DFT-r2SCAN gives Ge2Sn3 (R-3m) a density of 5.467 g/cm³, a mean distance to the nearest neighbour of 2.671 Å, a lattice constant a of 4.405 Å, a lattice constant c of 54.37 Å and a mean distance from the Sn site to its 4 nearest neighbours of 2.755 Å. DFT-PBEsol gives SnSi5C6 (P3m1) (-3% uniaxial strain parallel to [1-100]) a lattice constant a of 3.095 Å, a lattice constant c of 15.62 Å, a density of 4.166 g/cm³, a mean distance to the nearest neighbour of 1.891 Å, a shortest distance from Sn to its first shell of neighbours of 2.039 Å and a longest distance from Sn to its first shell of neighbours of 2.187 Å. DFT (LDA) gives NbW2Mo (Imm2) (under +5.4% shear between [001] and [100]) a density of states within about 0.2 eV of the Fermi level of 0.446 states/eV per atom. DFT-PBE gives CuPt-ordered InGaSb2 a shear modulus (Hill average) of 22.49 GPa, a Young's modulus (Hill average) of 56.76 GPa, an elastic constant C11 of 71.82 GPa, an elastic constant C12 of 24.89 GPa, an elastic constant C13 of 20.81 GPa and an elastic constant C33 of 80.92 GPa. DFT (LDA) predicts that Nb2Se5 (I4/mmm) has a density of 3.606 g/cm³, a mean distance to the nearest neighbour of 2.414 Å, a lattice constant a of 6.711 Å, a lattice constant c of 11.88 Å and a mean distance from the Se site to its 2 nearest neighbours of 2.432 Å. PET-OMat-S (machine-learned potential) gives NbMoN2 (P-6m2) a shear modulus (Hill average) of 191.9 GPa, a Young's modulus (Hill average) of 479.0 GPa, an elastic constant C11 of 487.0 GPa, an elastic constant C12 of 193.1 GPa, an elastic constant C13 of 207.6 GPa and an elastic constant C33 of 702.7 GPa. DFT (LDA) predicts that Lu2GaAlO6 (P-6m2) has a volume of 11.3 Å³ per atom. PET-OMat-S (machine-learned potential) predicts that GaAlN2 (P4/mmm) (in the unit cell of ScAlN2) has a shear modulus (Hill average) of 99.84 GPa, a Young's modulus (Hill average) of 238.7 GPa, an elastic constant C11 of 351.6 GPa, an elastic constant C12 of -65.89 GPa, an elastic constant C13 of 108.6 GPa and an elastic constant C33 of 169.0 GPa.